DFT results

CaPd5 (space group P6/mmm)
functional: r2SCAN
density of states within about 0.2 eV of the Fermi energy: 0.835 states/eV per atom

WNb2C3 (space group P-3m1), +2% biaxial strain in the (0001) plane
functional: vdW-DF2
density of states within about 0.2 eV of the Fermi energy: 0.433 states/eV per atom

MgHfFe$_2$Pt$_2$ (space group Imm2, No. 44), ε$_{biax}$ = +2% in the (001) plane
functional: PBE
density of states within about 0.2 eV of the Fermi energy: 0.726 states/eV per atom
spin polarization P close to the Fermi level: -30.25 %
largest local magnetic moment (spin contribution): 2.475 μ_B
elastic strain energy: 8.997 meV per atom
average of the two in-plane principal stresses (tension taken as positive): 4.519 GPa

PtTiN$_2$ (space group R$\bar{3}$m, No. 166), at p = 15 GPa
functional: WC
density of states within about 0.2 eV of the Fermi energy: 0.678 states/eV per atom
average Fermi velocity: 3.540 10⁵ m/s